DFT results

- theta-Al₂O₃, aluminum-site vacancy, charge +2, spin 3/2, on the Al site with 4 O at a mean 1.77 Å, about C1 symmetry, nucleus: Al with 6 O at 1.78 to 2.10 Å, part of the defect, 3.49 Å from the atom with the most spin: PBEsol on HSE06 geometries (remark: a lower, rearranged state exists; the state is in doubt; the ground state is unsure) quadrupole coupling eQVzz/h of ²⁷Al -9.84 MHz, net spin on the atom (in its Voronoi cell) -0.006 electrons
- wurtzite AlN, nitrogen-site oxygen paired with an aluminum-site vacancy, charge +1, spin 3/2, about Cs symmetry, nucleus: Al with 4 N at 1.87 to 1.88 Å, 1.88 Å from the atom with the most spin, mean of 2 alike, the higher in isotropic coupling's size of 2 such: r2SCAN on HSE06 geometries (remark: a state with opposed spins is lower; the ground state is unsure; the sign means little, as η is near 1) quadrupole coupling eQVzz/h of ²⁷Al -2.68 MHz